Computed values

half-Heusler NiZnSb by PBEsol => density 8.123 g/cm^3, nearest-neighbor distance averaged over all atoms 2.537 Å, lattice constant a 5.858 Å, average of the 4 shortest interatomic distances from the Zn site 2.537 Å
Na2AgMnF6 [Fm-3m, No. 225] by PBEsol => density 3.622 g/cm^3, nearest-neighbor distance averaged over all atoms 2.172 Å, lattice constant a 8.396 Å, average of the 12 shortest interatomic distances from the Na site 2.973 Å
cubic rubidium trifluorozincate, -1% isotropic strain within the (110) plane by PBEsol => density 5.052 g/cm^3, nearest-neighbor distance averaged over all atoms 2.207 Å, minimum first-shell distance around F 2.032 Å, longest F–X distance (X = first-shell neighbor) 2.050 Å, strain along the (110) plane normal 0.827 %
ordered LaSb0.25P0.75 [Pm-3m, No. 221] by PBE => density 5.392 g/cm^3, nearest-neighbor distance averaged over all atoms 3.095 Å, lattice constant a 6.191 Å, average of the 6 shortest interatomic distances from the P site 3.095 Å